Calculated properties

gallium(III) phosphide [I$\bar{4}$m2, #119] was studied in GFN1-xTB (tight binding), where its energy relative to the zinc blende structure equals 430.1 meV/atom. GeSn$_{2}$N$_{4}$ [Pm, #6] was studied in PET-OMAD-S (machine-learned potential), where its energy of formation equals 0.11 eV/atom.